First-principles data

## tetragonal Br2 Ca3 Fe2 O5 (I4/mmm)
r²SCAN results
⟨μ_spin(Fe)⟩ including induced moments: 4.58 μB